Calculated properties

Q: What does r2SCAN, from the Fermi surface give for SrOsSi in P4/nmm?
A: The ⟨ω$_p$⟩ (r2SCAN) is 2.05 eV.

Task: estimate the r2SCAN, from the Fermi surface result for tetragonal RbIrSi in P4/nmm.
Answer: ⟨ω$_p$⟩ (r2SCAN) 2.05 eV

Task: estimate the r2SCAN, from the Fermi surface result for BaOsSi in P4/nmm.
Answer: ⟨ω$_p$⟩ (r2SCAN) 2.28 eV